Simulation summary

orthorhombic Pd₄Pt₅ (Immm), (0 0 1)-oriented surface, 5.8 Å film by DFT (PBEsol) => average DOS within approximately ±0.2 eV of the Fermi level 2.027 states/eV per atom
Sb3Se4 (R-3m) by HSE12s => average DOS within approximately ±0.2 eV of the Fermi level 0.379 states/eV per atom
trigonal As₂Cu₂Y (P-3m1), (11-20)-oriented surface, 8.1 Å film by N12 => average DOS within approximately ±0.2 eV of the Fermi level 0.487 states/eV per atom
monoclinic Ca₃Ga₂Ge₄ (C2/m), (0 1 0)-oriented surface, 6.1 Å film by DFT (PBEsol) (remark: doubtful: the cells may differ in a second way, such as a distortion that only some of them made, so their differences needn't come from the stated change) => average DOS within approximately ±0.2 eV of the Fermi level 0.450 states/eV per atom
trigonal Cu₅NiRu₂ (P3m1), (11-20)-oriented surface, 5.1 Å film by DFT (r2SCAN) => average DOS within approximately ±0.2 eV of the Fermi level 0.893 states/eV per atom
tetragonal Ru₄Ta₅W (P4/mmm) by r2SCAN+SOC => average DOS within approximately ±0.2 eV of the Fermi level 0.933 states/eV per atom
tetragonal MoW₄ (I4/m), (1 0 0)-oriented surface, 10.6 Å film by DFT (PBEsol) => average DOS within approximately ±0.2 eV of the Fermi level 0.735 states/eV per atom
rhombohedral Ge₄NiPd₂ (R-3m), (11-20)-oriented surface, 5.8 Å film by DFT (r2SCAN) (remark: doubtful) => average DOS within approximately ±0.2 eV of the Fermi level 0.422 states/eV per atom
orthorhombic C₂Nb₂Zr (Immm) by DFT (PBEsol) => average DOS within approximately ±0.2 eV of the Fermi level 0.314 states/eV per atom, GH 135.3 GPa, isotropic Young's modulus in the Voigt–Reuss–Hill (VRH) scheme 333.6 GPa, Poisson's ratio (Hill) 0.233, longitudinal wave velocity of the polycrystalline aggregate 7.334 km/s, transverse acoustic velocity vT in polycrystalline form 4.326 km/s
tetragonal Mg₂SiSnSr (I4mm) by v2-sregTM => average DOS within approximately ±0.2 eV of the Fermi level 0.330 states/eV per atom
tetragonal CaCu₂P₂ (P4/nmm), (1 0 0)-oriented surface, 7.9 Å film by BEEF-vdW => average DOS within approximately ±0.2 eV of the Fermi level 0.494 states/eV per atom
tetragonal BBe₄ (P4/nmm), (1 0 0)-oriented surface, 10.0 Å film by DFT (r2SCAN) => average DOS within approximately ±0.2 eV of the Fermi level 0.111 states/eV per atom
orthorhombic Cu₅PdZn₆ (Cmmm), (0 1 0)-oriented surface, 5.7 Å film by DFT (r2SCAN) => average DOS within approximately ±0.2 eV of the Fermi level 0.330 states/eV per atom
cubic MoO₆Ra₂Y (Fm-3m) by hybrid DFT (HSE06) => average DOS within approximately ±0.2 eV of the Fermi level 0.335 states/eV per atom
tetragonal AgAuIn (I4mm) by MVS => average DOS within approximately ±0.2 eV of the Fermi level 0.287 states/eV per atom, average Fermi velocity 12.11 10⁵ m/s
NiRh₄Zn, thin (100)-oriented layer, about 13 Å thick (on the ordered crystal's own axes) by DFT (r2SCAN) => average DOS within approximately ±0.2 eV of the Fermi level 1.477 states/eV per atom
tetragonal CaNNiP (P4/nmm), (1 0 0)-oriented surface, 5.4 Å film by r2SCAN+rVV10 => average DOS within approximately ±0.2 eV of the Fermi level 0.329 states/eV per atom
AlCoNiRu, thin (100)-oriented layer, about 7 Å thick by DFT (PBEsol) => average DOS within approximately ±0.2 eV of the Fermi level 1.291 states/eV per atom, spin polarisation near the Fermi level -36.41 %, largest on-site spin moment 1.431 Bohr magnetons
orthorhombic Al₂GeMn (Cmcm), (0 0 1)-oriented surface, 3.9 Å film by DFT (LDA) => average DOS within approximately ±0.2 eV of the Fermi level 0.469 states/eV per atom, spin polarisation near the Fermi level -52.09 %, largest on-site spin moment 0.802 Bohr magnetons
tetragonal Co₂GeRuSi₂ (P4mm), (1 1 0)-oriented surface, 6.1 Å film by HISS => average DOS within approximately ±0.2 eV of the Fermi level 0.139 states/eV per atom, spin polarisation near the Fermi level 14.84 %, largest on-site spin moment 1.608 Bohr magnetons
orthorhombic Fe₄Mn (Fmmm) by HISS => average DOS within approximately ±0.2 eV of the Fermi level 0.324 states/eV per atom, spin polarisation near the Fermi level -49.48 %, largest on-site spin moment 3.687 Bohr magnetons
tetragonal RhRuZr₄ (P4/mmm) by r2SCAN+rVV10 => average DOS within approximately ±0.2 eV of the Fermi level 0.732 states/eV per atom
V2Ni3 (Cmcm), (100) surface, 12.6 Å film by DFT (PBEsol) => average DOS within approximately ±0.2 eV of the Fermi level 1.107 states/eV per atom, spin polarisation near the Fermi level -4.31 %, largest on-site spin moment 0.805 Bohr magnetons
orthorhombic Au₂La (Imma), (1 1 0)-oriented surface, 3.9 Å film by hybrid DFT (HSE06) => average DOS within approximately ±0.2 eV of the Fermi level 0.686 states/eV per atom
tetragonal GaInIr₂ (P4/mmm), (1 1 0)-oriented surface, 12.6 Å film by DFT (PBEsol) => average DOS within approximately ±0.2 eV of the Fermi level 0.538 states/eV per atom
AgRhTi₄, thin (110)-oriented layer, about 8 Å thick by HISS (remark: doubtful: the cells may be in different spin or electronic states, so their differences needn't come from the stated change) => average DOS within approximately ±0.2 eV of the Fermi level 0.629 states/eV per atom
Pd₂V, thin (100)-oriented layer, about 12 Å thick by hybrid DFT (HSE06) => average DOS within approximately ±0.2 eV of the Fermi level 0.573 states/eV per atom
cubic GeRh₂Zn (Fm-3m), (1 1 0)-oriented surface, 10.6 Å film by optB88-vdW => average DOS within approximately ±0.2 eV of the Fermi level 0.388 states/eV per atom
Ti2TaNbC3 (R3m), (11-20) surface, 6.2 Å film by hybrid DFT (HSE06) => average DOS within approximately ±0.2 eV of the Fermi level 0.354 states/eV per atom
tetragonal AgBaMg (P4/nmm), (1 0 0)-oriented surface, 9.4 Å film by DFT (PBEsol) (remark: doubtful) => average DOS within approximately ±0.2 eV of the Fermi level 0.668 states/eV per atom
NiAu6Cu5 (Immm), (001) surface, 17.9 Å film by hybrid DFT (HSE06) => average DOS within approximately ±0.2 eV of the Fermi level 0.253 states/eV per atom
tetragonal MgPt₂Ta (P4/mmm), (1 1 0)-oriented surface, 12.1 Å film by hybrid DFT (HSE06) => average DOS within approximately ±0.2 eV of the Fermi level 0.471 states/eV per atom